Computed values

crystal & symmetry & system & functional & result \\
\hline
Li2SrSiO4 & I-42m & - & r²SCAN & crystallographic density D$_x$ 3.62 g cm⁻³; E$_{compound}$ − E$_{competing}$ phases 10 meV/atom; cohesive energy of the solid 5.51 eV/atom \\
In$_5$La & #123 & - & r²SCAN & crystallographic density D$_x$ 7.34 g cm⁻³; E$_{compound}$ − E$_{competing}$ phases 45 meV/atom; cohesive energy of the solid 3.02 eV/atom; density of states at the Fermi energy 0.52 per eV per atom \\
Ti$_{10}$SrK$_2$O$_{22}$ & #8 & - & r2SCANh & static k value 32.1 \\
Na2Pt4Sb3 & Cmce & (111) surface & r²SCAN & surface energy 0.55 J/m2 \\